rev-vdW-DF2 gives the surface dissociation step SiI₃* + * → SiI₂* + I* on Ni/Si-terminated NiSi(111) a Si-I distance in the transition state (breaking bond) of 3.20 Å, a magnitude of the transition state's imaginary frequency (rigid slab) of 48 cm-1, a net Bader charge on the adsorbate in the transition state of -0.23 e and a zero-point correction to the forward barrier of -0.01 eV. rev-vdW-DF2 gives *SiBr₂I → *SiBr₂ + *I on Mo₃Si(110) (Si-terminated) a Si-I distance in the transition state (breaking bond) of 3.26 Å, a magnitude of the transition state's imaginary frequency (rigid slab) of 62 cm-1, a net Bader charge on the adsorbate in the transition state of -0.49 e and a zero-point correction to the forward barrier of -0.01 eV. rev-vdW-DF2 gives the reaction SiI* → I* + Si* on Si-terminated C49-TiSi2(021) (axes a < c < b) (remark: the barrier may be too low, as DFT didn't follow the whole path) a Si-I distance in the transition state (breaking bond) of 3.19 Å, a magnitude of the transition state's imaginary frequency (rigid slab) of 23 cm-1, a net Bader charge on the adsorbate in the transition state of -0.51 e and a zero-point correction to the forward barrier of -0.01 eV. rev-vdW-DF2 predicts that SiICH₂CHCH₂* ⟶ SiCH₂CHCH₂* + I* at the Si-terminated (011) facet of RhSi (MnP structure type, lattice constants b < a < c) has a Si-I distance in the transition state (breaking bond) of 3.61 Å, a magnitude of the transition state's imaginary frequency (rigid slab) of 73 cm-1, a net Bader charge on the adsorbate in the transition state of -0.81 e and a zero-point correction to the forward barrier of -0.02 eV. rev-vdW-DF2 gives the SiI* ⟶ I* + Si* dissociation on the Si-terminated (111) facet of NiSi₂ (remark: the saddle is mainly another motion than the bond's breaking) a Si-I distance in the transition state (breaking bond) of 2.69 Å, a magnitude of the transition state's imaginary frequency (rigid slab) of 32 cm-1, a net Bader charge on the adsorbate in the transition state of 0.00 e and a zero-point correction to the forward barrier of -0.01 eV. rev-vdW-DF2 gives *SiI₄ → *SiI₃ + *I on TaSi₂(101̄2) (Si-terminated) (remark: it probably has a faster way to split) a Si-I distance in the transition state (breaking bond) of 2.62 Å, a magnitude of the transition state's imaginary frequency (rigid slab) of 28 cm-1, a net Bader charge on the adsorbate in the transition state of -0.25 e and a zero-point correction to the forward barrier of -0.01 eV. rev-vdW-DF2 gives the reaction SiHI* → SiH* + I* on Si-terminated CoSi2(111) a Si-I distance in the transition state (breaking bond) of 3.41 Å, a magnitude of the transition state's imaginary frequency (rigid slab) of 97 cm-1, a net Bader charge on the adsorbate in the transition state of -0.07 e and a zero-point correction to the forward barrier of -0.03 eV. rev-vdW-DF2 gives the dissociation of SiI₃OH* into SiI₂OH* and I* on Si-terminated hexagonal MoSi₂(101̄1) a Si-I distance in the transition state (breaking bond) of 2.62 Å, a magnitude of the transition state's imaginary frequency (rigid slab) of 43 cm-1, a net Bader charge on the adsorbate in the transition state of -0.20 e and a zero-point correction to the forward barrier of -0.01 eV. rev-vdW-DF2 predicts that the formation of cyclo[C(CH₃)(SiI)CHCHCHCH]* and I* from cyclo[C(CH₃)(SiI₂)CHCHCHCH]* on the Si termination of PtSi(011) (lattice constants b < a < c) (remark: the saddle has no imaginary mode on a rigid slab) has a Si-I distance in the transition state (breaking bond) of 3.96 Å, a net Bader charge on the adsorbate in the transition state of -0.91 e and a zero-point correction to the forward barrier of -0.03 eV.